Calculations on Cl at a vacancy trap on the Ti sublattice of CNTi2 (I4_1/amd, no. 141) with RPBE on rescaled r2SCAN geometries (remark: not checked against measurements; the lowest interstitial has a host atom off its site, which may take a high barrier to reach; in the undisturbed crystal it would dissolve less, bind to vacancies much more strongly and perhaps move faster; the small cell strains the interstitial, raising its energy) yield a log10 of the vacancies per host atom needed to trap half of the Cl (100 °C) of -72.5, a log10 of the vacancies per host atom needed to trap half of the Cl (400 °C) of -40.3 and a log10 of the vacancies per host atom needed to trap half of the Cl (800 °C) of -25.3.
Calculations on N replacing O near the interface of SiO2 on the polar GaN surfaces (2.3 Å into amorphous SiO2 from interface 1 (Ga face, (0001), of GaN), site bonded to 2 Si) with HSE (remark: one site in one model) yield a net spin moment (charge state 0) of 1 μB, a length of the N atom's shortest bond, to Si (charge state 0) of 1.730 Å, an intrinsic atomic orbital (IAO) charge of the N atom (charge state 0) of -0.81 e and a largest Hirshfeld spin of one atom, on N (charge state 0) of 0.76 μB.
With GGA-PBEsol, we obtain for HfO2:Be (Pca2₁, 3.12% cation-site substitution, 1.56% of O sites vacant for charge balance) (epitaxially strained to the (001) plane of the polar phase at +2% biaxial strain, in its own lowest-energy orientation, single Hf31BeO63 SQS) (remark: not checked against measurements) an energy relative to the polar Pca21 film of -4.3 meV per formula unit.
Calculations on H_i point defect near the interface of a-HfO2 on a-SiO2 (host a-HfO2, depth from interface 1: 4.0 Å, bonded neighbors: 1 O at q = +2, 3 Hf at q = -1) with HSE (remark: one site in one model; a metastable level; the glass itself may hold the carrier; the H stays a proton, with its electrons on the stack's own atoms; this method missed its lab check; includes rebonding) yield a vertical level above valence band of amorphous HfO2 (charge 0 to +1) of 3.97 eV, a relaxation energy after the vertical transition (charge 0 to +1) of 1.52 eV and a mass-weighted displacement ΔQ between the charge states (+1/0) of 7.8 amu^½ Å.
With r²SCAN, we obtain for interstitial Mn (Mn_i) in Al7BN8 (Cm, no. 8) (ordered alloy) (remark: a lower state may be missing) a unpaired electrons (charge +4) of 3, a unpaired electrons (charge +3) of 4, a unpaired electrons (charge +2) of 5, a unpaired electrons (charge +1) of 4, a unpaired electrons (charge -1) of 2 and a local moment on the Mn atom (charge +4, in its PAW sphere) of 2.74 μB.
Calculations on interstitial B in the subsurface of Al-terminated NiAl(100) (energetically most favourable site 2.15–4.3 Å into the slab, at 1.5 B atoms per square nanometre) with rev-vdW-DF2 (remark: this method missed its lab check on pure metals; run without spin, though it may be magnetic) yield an energy relative to B on the surface of 2.44 eV.
Calculations on the P–N complex (P_N–N_i) in alpha-GaN (charge 0, spin 1/2, about Cs symmetry, nucleus: N with 1 P at 1.61 Å and 3 Ga at 1.89 to 2.18 Å, part of the defect, 1.61 Å from the atom with the most spin) with HSE yield a net p spin on the atom (in its PAW sphere) of 0.108 electrons.
Calculations on an O atom (neighbours Ga at 2.07 Å (which has 4 O), In at 2.16 Å (4 O), In at 2.18 Å (5 O), Zn at 2.18 Å (5 O); 2.15 Å from the defect) at an O vacancy (charge 0; the missing O was bonded to 2 In and 1 Ga; nearest metals In at 1.6 Å, Ga at 1.7 Å, In at 2.4 Å, Zn at 3.3 Å and In at 3.6 Å) in amorphous In-Ga-Zn-O (In:Ga:Zn = 5:1:6) with LAK ΔSCF on r2SCAN geometries (remark: not checked against measurements; a learned potential made the glass; it may ionize in a larger cell) yield a core-level O 1s binding-energy shift (relative to its element's mean in the defect-free film) of 0.27 eV.
Calculations on one impact of a neutral 25 eV He atom on fluorinated monoclinic HfO2(-111), with 18.3 F per nm² (incident along the normal, aimed at a point 0.1 Å from the highest Hf atom, on a line that passes 0.54 Å from F 1.8 Å above the top and 0.10 Å from Hf at the top, slab at 0 K) with r2SCAN molecular dynamics (remark: one trajectory, not a mean) yield a greatest depth of the He (below the host's highest atom, negative above it) of -1.60 Å, a closest approach of the projectile to any F atom of 0.92 Å, a closest approach of the projectile to any Hf atom of 2.18 Å, a closest approach of the projectile to any O atom of 1.91 Å, a greatest recoil energy of any of the slab's O atoms of 0.13 eV and a greatest recoil energy of any of the slab's Hf atoms of 0.23 eV.
With harmonic transition-state theory on RPBE//rev-vdW-DF2, we obtain for MoO2* → MoO* + O* on the Si-terminated Mo5Si3(110) surface (remark: the saddle has no imaginary mode on a rigid slab) a log10 of the forward rate constant in s⁻¹ (200 °C) of 10.2, a log10 of the forward rate constant in s⁻¹ (300 °C) of 10.6, a log10 of the forward rate constant in s⁻¹ (400 °C) of 10.9 and a log10 of the backward rate constant in s⁻¹ (300 °C, per site at unit coverages) of 8.6.
Calculations on N diffusion along the Ir Σ5(001) twist GB (fcc) with GGA-PBEsol (remark: the same calculation in r2SCAN missed its lab check) yield an energy of the substitutional N above the most stable state of N there of 0.99 eV and an energy of the interstitial N above the most stable state of N there of 0.00 eV.
With r²SCAN, we obtain for Mo occupying Al sites at the coincidence-lattice interface of RuAl(110) against Ta-terminated TaN(0001) (WC structure) (substituting for Al 3.4 Å from the interface plane, one solute atom per 1.51 nm², matched at 6:10 surface cells, rotated by 24.7°, TaN strained by 1.6% and -0.5%) (remark: not checked against measurements; an idealized interface, with no sites tried inside the TaN) a segregation energy from a substitutional site in bulk RuAl (negative if bound) of 0.38 eV.
Calculations on polar orthorhombic (Pca21) ZrO2 with La on 6.25% of the cation sites and compensating vacancies on 1.56% of the O sites ((111) film at 0% biaxial strain, one quasi-random Zr30La2O63 cell, uniform polarization reversal with the polar and spacer layers swapping roles) with r2SCAN+rVV10 (remark: this method missed its lab check; real films switch at far lower fields) yield an intrinsic coercive field from the path's steepest slope (forward) of 8.4 MV/cm and an intrinsic coercive field from the path's steepest slope (backward) of 2.4 MV/cm.
With optB86b-vdW, we obtain for PtSSe/PtS2 heterobilayer (top/bottom) in AbC/BaC stacking, upper layer S-Pt-Se bottom to top (registry given bottom first, anions in caps, strained to a shared lattice constant a) (remark: not checked against measurements) a valence band maximum relative to the vacuum above of -5.232 eV and a conduction band minimum relative to the vacuum above of -4.397 eV.
Calculations on the reaction N2O* → NO* + N* on Mo(110) precovered with 2.3 (Cp) per nm² (1.75 nm² cell) with optB88-vdW//rev-vdW-DF2 (remark: not checked against measurements; an adsorbed state may be short-lived; it may split as it lands) yield a reaction energy (each species adsorbed separately) of -1.98 eV.
With r²SCAN, we obtain for a Se substitutional on P (Se_P) in zinc blende InP (F-43m, no. 216) (charge +1, atom: In with 3 P at 2.53 Å and 1 Se at 2.72 Å, 2.7 Å from the defect) a Bader charge of In (ground state) of 0.85 e and a change in the Bader charge of In (from the perfect crystal) of 0.03 e.